{"compound": "amorphous phosphosilicate with a 1:8 phosphorus-to-silicon atom ratio (represented by Si32P4O74)", "system": "one H2O molecule, transition state at the bottleneck of one cell, in a ring of 6 Si, 1 P and 7 O atoms, centered 2.32 Å from the nearest atom of the unperturbed glass, shortest contact H–O 2.05 Å", "method": "r2SCAN+rVV10", "remark": "the glass is a bond-switching model; one of the path's saddles is unconfirmed, so the barrier may be too low", "harmonic wavenumber of the guest with the glass held still (7th highest mode) [cm-1]": 250, "harmonic wavenumber of the guest with the glass held still (8th highest mode) [cm-1]": 210}
{"compound": "amorphous SiOCN with 11% H (modelled as Si40O40N18C10H14)", "system": "one CO molecule, at one cell's bottleneck, in a ring of 7 Si, 2 N and 5 O atoms, centred 1.76 Å from the nearest atom of the undisturbed glass, closest contact C to O 2.35 Å, at the transition state", "method": "r2SCAN+rVV10", "remark": "the glass is a bond-switching model; for the intact gas, which may also react with the glass", "harmonic wavenumber of the guest with the glass held still (highest mode) [cm-1]": 2130, "harmonic wavenumber of the guest with the glass held still (2nd highest mode) [cm-1]": 350, "harmonic wavenumber of the guest with the glass held still (3rd highest mode) [cm-1]": 340, "harmonic wavenumber of the guest with the glass held still (4th highest mode) [cm-1]": 240, "harmonic wavenumber of the guest with the glass held still (5th highest mode) [cm-1]": 180}
{"compound": "organosilicate glass (SiCOH) with one methyl group to each Si (modelled as Si22C22O33H66)", "system": "one NH3 molecule, at one cell's bottleneck, centred 1.79 Å from the nearest atom of the undisturbed glass, closest contact H to H 2.21 Å, at the transition state", "method": "r2SCAN+rVV10", "remark": "the glass is a bond-switching model; what the saddle joins is unconfirmed; the barrier is only a lower bound for its path; a lower path may be missing", "harmonic wavenumber of the guest with the glass held still (7th highest mode) [cm-1]": 330, "harmonic wavenumber of the guest with the glass held still (8th highest mode) [cm-1]": 230, "harmonic wavenumber of the guest with the glass held still (9th highest mode) [cm-1]": 200, "harmonic wavenumber of the guest with the glass held still (10th highest mode) [cm-1]": 160, "harmonic wavenumber of the guest with the glass held still (11th highest mode) [cm-1]": 100}
{"compound": "amorphous SiO2 with one OH group to six Si (modelled as Si36O75H6)", "system": "one Ar atom, at one cell's bottleneck, centred 0.73 Å from the nearest atom of the undisturbed glass, closest contact Ar to H 2.52 Å, at the transition state", "method": "r2SCAN+rVV10", "remark": "the glass is a bond-switching model", "harmonic wavenumber of the guest with the glass held still (highest mode) [cm-1]": 180, "harmonic wavenumber of the guest with the glass held still (2nd highest mode) [cm-1]": 70}
{"compound": "hydrogenated amorphous silicon carbonitride (SiCN:H) with 39% H (modelled as Si36N22C28H54)", "system": "one CO2 molecule, at one cell's bottleneck, centred 1.96 Å from the nearest atom of the undisturbed glass, closest contact C to H 2.12 Å, at the transition state", "method": "r2SCAN+rVV10", "remark": "the glass is a bond-switching model; for the intact gas, which may also react with the glass", "harmonic wavenumber of the guest with the glass held still (highest mode) [cm-1]": 2410, "harmonic wavenumber of the guest with the glass held still (2nd highest mode) [cm-1]": 1360, "harmonic wavenumber of the guest with the glass held still (3rd highest mode) [cm-1]": 620, "harmonic wavenumber of the guest with the glass held still (4th highest mode) [cm-1]": 600, "harmonic wavenumber of the guest with the glass held still (5th highest mode) [cm-1]": 200, "harmonic wavenumber of the guest with the glass held still (6th highest mode) [cm-1]": 190}
{"compound": "amorphous SiO2 of low density", "system": "one CH4 molecule, at one cell's lowest site, centred 3.25 Å from the nearest atom of the undisturbed glass, closest contact H to O 2.67 Å, at rest", "method": "r2SCAN+rVV10", "remark": "the glass is a bond-switching model", "harmonic wavenumber of the guest with the glass held still (highest mode) [cm-1]": 3140, "harmonic wavenumber of the guest with the glass held still (2nd highest mode) [cm-1]": 3130, "harmonic wavenumber of the guest with the glass held still (3rd highest mode) [cm-1]": 3110, "harmonic wavenumber of the guest with the glass held still (4th highest mode) [cm-1]": 3010, "harmonic wavenumber of the guest with the glass held still (5th highest mode) [cm-1]": 1550, "harmonic wavenumber of the guest with the glass held still (6th highest mode) [cm-1]": 1540}
{"compound": "OSG (SiCOH) with a Si-CH2-Si to Si-O-Si ratio of 1:3 (Si32C16O48H32 cell)", "system": "one CO2 molecule, at one cell's bottleneck, in a ring of 8 Si, 2 C and 6 O atoms, centred 1.58 Å from the nearest atom of the undisturbed glass, closest contact O to H 2.32 Å, at the transition state", "method": "r2SCAN+rVV10", "remark": "the glass is a bond-switching model", "harmonic wavenumber of the guest with the glass held still (highest mode) [cm-1]": 2410, "harmonic wavenumber of the guest with the glass held still (2nd highest mode) [cm-1]": 1350, "harmonic wavenumber of the guest with the glass held still (3rd highest mode) [cm-1]": 630, "harmonic wavenumber of the guest with the glass held still (4th highest mode) [cm-1]": 620, "harmonic wavenumber of the guest with the glass held still (5th highest mode) [cm-1]": 220, "harmonic wavenumber of the guest with the glass held still (6th highest mode) [cm-1]": 200}
{"compound": "a-Si3N4", "system": "one Ne atom, static geometry at the minimum-energy site of one simulation cell, centre 2.59 Å from the closest atom of the guest-free glass, closest contact Ne···N = 2.63 Å", "method": "r2SCAN+rVV10", "remark": "a learned potential made the glass", "harmonic wavenumber of the guest with the glass held still (highest mode) [cm-1]": 220, "harmonic wavenumber of the guest with the glass held still (2nd highest mode) [cm-1]": 180, "harmonic wavenumber of the guest with the glass held still (3rd highest mode) [cm-1]": 90}
{"compound": "hydrogenated amorphous silicon, with 10% H (modelled as H12Si108)", "system": "one H2O molecule, at one cell's lowest site, centred 2.66 Å from the nearest atom of the undisturbed glass, closest contact H to H 1.77 Å, at rest", "method": "r2SCAN+rVV10", "remark": "a learned potential made the glass; bonds of the glass change; for the intact gas, which may also react with the glass", "harmonic wavenumber of the guest with the glass held still (highest mode) [cm-1]": 3500, "harmonic wavenumber of the guest with the glass held still (2nd highest mode) [cm-1]": 3370, "harmonic wavenumber of the guest with the glass held still (3rd highest mode) [cm-1]": 1560, "harmonic wavenumber of the guest with the glass held still (4th highest mode) [cm-1]": 770, "harmonic wavenumber of the guest with the glass held still (5th highest mode) [cm-1]": 620, "harmonic wavenumber of the guest with the glass held still (6th highest mode) [cm-1]": 300}
{"compound": "a-SiCN:H with 21 at.% H (modeled as Si46N32C26H28)", "system": "one CO molecule, static geometry at the minimum-energy site of one simulation cell, centre 2.35 Å from the closest atom of the guest-free glass, closest contact C···H = 2.28 Å", "method": "r2SCAN+rVV10", "remark": "the glass is a bond-switching model; for the intact gas, which may also react with the glass", "harmonic wavenumber of the guest with the glass held still (highest mode) [cm-1]": 2150, "harmonic wavenumber of the guest with the glass held still (2nd highest mode) [cm-1]": 200, "harmonic wavenumber of the guest with the glass held still (3rd highest mode) [cm-1]": 150, "harmonic wavenumber of the guest with the glass held still (4th highest mode) [cm-1]": 120, "harmonic wavenumber of the guest with the glass held still (5th highest mode) [cm-1]": 100, "harmonic wavenumber of the guest with the glass held still (6th highest mode) [cm-1]": 80}
{"compound": "organosilicate glass (SiCOH) with CH3/Si = 2/3 (Si27C18O45H54 model)", "system": "one CO2 molecule, static geometry at the minimum-energy site of one simulation cell, centre 2.65 Å from the closest atom of the guest-free glass, closest contact O···H = 2.66 Å", "method": "r2SCAN+rVV10", "remark": "the glass is a bond-switching model", "harmonic wavenumber of the guest with the glass held still (7th highest mode) [cm-1]": 90, "harmonic wavenumber of the guest with the glass held still (8th highest mode) [cm-1]": 70, "harmonic wavenumber of the guest with the glass held still (9th highest mode) [cm-1]": 60}
{"compound": "amorphous Si4O5N2", "system": "one HF molecule, at one cell's bottleneck, centred 1.86 Å from the nearest atom of the undisturbed glass, closest contact H to O 1.43 Å, at the transition state", "method": "r2SCAN+rVV10", "remark": "a learned potential made the glass; for the intact gas, which may also react with the glass; the gas reacts beyond the saddle", "harmonic wavenumber of the guest with the glass held still (highest mode) [cm-1]": 3070, "harmonic wavenumber of the guest with the glass held still (2nd highest mode) [cm-1]": 1000, "harmonic wavenumber of the guest with the glass held still (3rd highest mode) [cm-1]": 790, "harmonic wavenumber of the guest with the glass held still (4th highest mode) [cm-1]": 380, "harmonic wavenumber of the guest with the glass held still (5th highest mode) [cm-1]": 190}